Computed values

crystal & symmetry & functional & remark & result \\
\hline
C5 Ge3 Si2 Sn2 & P1 & HSE & - & calculated band gap 0.8 eV \\
F6 In1 Sb1 V1 & P3 & HSE & - & largest spin moment on one atom 2.694 μB \\
Co4 Ni1 Ru3 & C222 & RPA@PBEsol & doubtful: it includes the strain energy of another functional's geometry & formation energy 0.1 eV/atom \\
Mn4Co3Ni & P4/mmm & HSE & doubtful: the cell isn't fully relaxed & formation energy -0.1 eV/atom \\
ordered Hf0.75Ti0.25S2 & C2/m & r²SCAN & - & mean electron effective mass 0.29 m_e \\
ordered In0.5Al0.25Ga0.25Te0.75Se0.25 & Cm & HSE & - & formation energy -0.5 eV/atom \\
O6 Pt1 Sr1 W1 & P312 & GGA-PBEsol & - & hole mass (harmonic mean over directions) 1.572 m_e; shear modulus (Hill average) 38.71 GPa; Young's modulus (Hill average) 102.9 GPa; elastic constant C11 194.8 GPa; elastic constant C12 108.4 GPa \\
ordered Cd0.75Hg0.25S0.5Se0.5 & R3m & PET-OMat-S (machine-learned potential) & - & lowest optical phonon at the zone centre (negative if imaginary) 23.50 cm⁻¹ \\
Ga1 Y1 & Cmcm & PET-OMAD-S (machine-learned potential) & without LO-TO splitting & highest zone-center phonon frequency 207 cm-1 \\
anti-ThCr2Si2-type La2BiO2 & - & HSE & - & volume 24 Å³/atom \\
WMo2S4Te2 & Cm & optB86b-vdW & - & calculated band gap 0.7 eV \\
WPd4 & I4/m & GGA-PBEsol & without LO-TO splitting & highest zone-center phonon frequency 226 cm-1 \\